Relaxed structures from a DFT study of Cr on Ti's site in SrTiO3 (I4/mcm)

They can include metastable forms, forms that only their symmetry keeps from distorting, and reference structures, such as a clean host or a free molecule. Many lattices were held, and may come from another functional. Learned potentials proposed many of the starting structures, and made any amorphous part.

A supercell with the defect (1 Cr, 78 O, 26 Sr and 25 Ti atoms, charge -1, net moment 3 μB), relaxed in HSE06:
130
Lattice="11.0356 -5.5178 0 8.2767 8.2767 3.913 -2.7588 2.759 11.7386" pbc="T T T"
O 8.299 -2.687 1.92
O 5.526 -0.042 1.916
O 11.049 -0.048 1.911
O 2.778 2.816 1.915
Sr 11.013 -2.778 1.968
Sr 2.716 0 1.968
Sr 8.241 -0.009 1.976
Sr 5.479 2.76 1.981
O 4.092 1.309 3.844
O 9.613 1.312 3.841
O 15.119 1.31 3.846
O 6.856 1.451 3.824
O 12.369 1.456 3.822
O 9.605 -4.196 3.869
O 4.237 -1.442 3.921
O 9.75 -1.438 3.913
O 6.989 -1.303 3.912
O 12.503 -1.308 3.91
O 1.337 1.454 3.855
Ti 13.731 2.767 3.949
O 4.218 4.067 3.912
O 9.744 4.075 3.918
O 15.247 4.09 3.918
O 6.982 4.194 3.909
O 12.5 4.203 3.907
Ti 10.961 5.532 3.929
Ti 5.506 5.574 3.947
O 9.611 6.824 3.866
O 6.821 6.944 3.851
Ti 8.218 -2.759 3.956
Ti 5.462 -0.002 3.955
Ti 10.978 0.001 3.953
Ti 2.733 2.792 3.951
Ti 8.217 2.762 3.952
O 8.285 -2.793 5.832
O 5.552 0.069 5.827
O 11.065 0.061 5.825
O 2.778 2.718 5.833
O 8.291 2.705 5.827
O 13.809 2.711 5.826
O 5.533 5.558 5.836
O 11.075 5.571 5.833
Sr 11.003 -2.769 5.873
Sr 2.706 0.012 5.876
Sr 8.233 -0.001 5.894
Sr 13.772 0.007 5.885
Sr 5.478 2.783 5.885
Sr 10.994 2.772 5.885
Sr 16.549 2.764 5.872
Sr 8.239 5.549 5.872
Sr 13.76 5.513 5.882
O 8.278 8.238 5.878
O 9.611 -1.295 7.749
O 9.616 4.216 7.735
O 15.132 4.219 7.742
O 6.851 -1.437 7.762
O 1.478 1.323 7.838
O 6.998 1.32 7.834
O 12.517 1.317 7.826
O 4.236 1.464 7.82
O 9.758 1.458 7.819
O 15.275 1.459 7.818
O 1.332 4.075 7.753
O 6.855 4.071 7.757
O 12.376 4.069 7.761
O 4.092 4.221 7.758
O 6.986 6.831 7.842
O 9.754 6.964 7.834
Ti 8.237 8.291 7.785
Ti 8.219 -2.765 7.878
Ti 5.457 0.001 7.865
Ti 10.978 -0.002 7.862
Ti 2.708 2.763 7.864
Ti 8.218 2.758 7.866
Ti 13.739 2.754 7.863
Ti 5.47 5.531 7.863
Ti 10.978 5.517 7.851
O 8.29 -2.705 9.741
O 5.518 -0.033 9.737
O 11.051 -0.043 9.737
O 2.781 2.827 9.741
O 8.312 2.825 9.737
O 13.828 2.815 9.738
O 5.531 5.472 9.745
O 11.054 5.464 9.741
Sr 2.719 -0.001 9.806
Sr 8.24 -0.01 9.814
Sr -0.032 2.751 9.799
Sr 5.479 2.756 9.809
Sr 10.995 2.755 9.807
Sr 2.725 5.512 9.811
Sr 8.241 5.536 9.792
Sr 13.753 5.517 9.806
Sr 5.496 8.278 9.791
O 8.306 8.33 9.763
O 6.849 1.47 11.649
O 12.373 6.984 11.648
Cr 8.267 -2.755 11.731
O 9.738 -1.422 11.746
O 6.947 -1.285 11.741
O 4.084 1.337 11.671
O 9.613 1.33 11.664
O 1.334 1.46 11.659
O 12.372 1.463 11.655
O 4.227 4.09 11.745
O 9.753 4.085 11.745
O 15.271 4.08 11.736
O 1.462 4.22 11.735
O 6.994 4.221 11.732
O 12.518 4.218 11.733
O 4.099 6.84 11.672
O 9.618 6.834 11.682
O 6.854 6.981 11.666
Ti 8.221 8.282 11.734
O 6.994 9.741 11.739
Ti 5.512 -0.048 11.782
Ti 10.985 -0.038 11.776
Ti 2.729 2.726 11.78
Ti 8.231 2.747 11.78
Ti 13.737 2.75 11.774
Ti 5.469 5.509 11.778
Ti 10.981 5.512 11.773
O 13.805 2.708 13.651
Sr 11.007 2.758 13.719
Sr 8.236 5.531 13.709
Sr 13.771 5.519 13.728
O 5.55 5.578 13.654
O 11.078 5.576 13.652
O 8.289 8.237 13.661
Sr 5.484 8.286 13.714
